Q: What does r²SCAN+D3(BJ) give for orthorhombic Cu3PSb (space group Pmm2, No. 25) (remark: doubtful: it includes the strain energy of another functional's geometry)?
A: The formation energy is 0.08 eV/atom.

Task: estimate the DFT-PBE result for monoclinic Ag2H2OTe (space group Pm, No. 6).
Answer: formation energy -0.16 eV/atom

Q: What does DFT (r2SCAN) give for zinc-blende SiSn (remark: doubtful: it includes the strain energy of another functional's geometry)?
A: The formation energy is 0.15 eV/atom.

Task: estimate the DFT-PBEsol result for tetragonal CdHg4Se5 (space group I-4m2, No. 119).
Answer: formation energy -0.29 eV/atom

Q: What does DFT-PBE give for CsScCl3 (space group P63/mmc)?
A: The formation energy is -2.01 eV/atom.

Q: What does DFT-PBEsol give for trigonal MgCd2ZnO4 (space group P3m1, No. 156) (remark: doubtful: it includes the strain energy of another functional's geometry)?
A: The formation energy is -1.56 eV/atom.

Q: What does DFT-PBE give for trigonal Fe2PtNi (space group P3m1, No. 156)?
A: The formation energy is 0.02 eV/atom.

Task: estimate the DFT (LDA) result for tetragonal Nb4WSi (space group P4/mcc, No. 124).
Answer: formation energy -0.05 eV/atom

In experiments on BN (hexagonal, P63/mmc), the formation enthalpy is -254.4 kJ/mol, or -1.318 eV/atom (298 K).
Task: estimate the vdW-DF-cx result for orthorhombic BN (space group Fmm2, No. 42).
Answer: formation energy -1.50 eV/atom

Q: What does rSCAN give for monoclinic ScSb3SeTe5 (space group Cm, No. 8) (remark: doubtful: it includes the strain energy of another functional's geometry)?
A: The formation energy is -0.38 eV/atom.

Task: estimate the MACE-MPA-0 (machine-learned potential) result for tetragonal TaVS5 (space group I4mm, No. 107).
Answer: formation energy -0.43 eV/atom

Task: estimate the DFT-PBE result for PtCu2Al3 (space group P4/mmm) (remark: doubtful: it includes the strain energy of another functional's geometry).
Answer: formation energy -0.44 eV/atom